DFT results

K2PoI6 (I4/m) by PBEsol0 -> theoretical band gap 3.05 eV
cubic Ta3Nb (Fm-3m) by HSEsol -> theoretical band gap 0.00 eV
monoclinic Ti4RhAu7 (C2/m) by HISS -> theoretical band gap 0.00 eV
CaGeSi (Imma) by SG4 -> theoretical band gap 0.00 eV
cubic ScNiCuZn (F-43m) by r2SCAN-L -> theoretical band gap 0.00 eV
Zr4InGa (C2/m) by HSE -> theoretical band gap 0.00 eV
tetragonal Rb2SeCl4I2 (I4/mmm) by HSE -> theoretical band gap 2.08 eV
Nb2Co5Ni (Cmmm) by GGA-PBEsol -> theoretical band gap 0.00 eV
orthorhombic Al2ZrO5 (Cmcm) by DSH -> theoretical band gap 8.22 eV
orthorhombic BaSrZnP2 (Cmc21) by LDA+U -> theoretical band gap 0.58 eV
rhombohedral CdZn3S2Se2 (R3m), in the MgZn3S2Se2 lattice by HSE -> theoretical band gap 1.89 eV
hexagonal LaInO3 (P63/mmc), under uniaxial strain of -3% in the [11-20] direction, other dimensions fixed by DD-PBE0 -> theoretical band gap 4.37 eV
Mg2Cd2HgSeTe4 (Cm), -3% biaxial strain in the (010) plane by HSE -> theoretical band gap 1.51 eV
tetragonal GaAl2BN4 (I-4), P = 3 GPa by rSCAN -> theoretical band gap 3.73 eV
YScCu2O2Te2 (P4mm) by HSE -> theoretical band gap 1.22 eV
hexagonal MgGeTe2 (P63mc) by HSE -> theoretical band gap 1.53 eV